First-principles data

DFT (r2SCAN) gives the (210) surface of AgZnF3 (space group Pm-3m) (ending in AgF over ZnF2, from the bulk band edges) an electron affinity of 5.01 eV.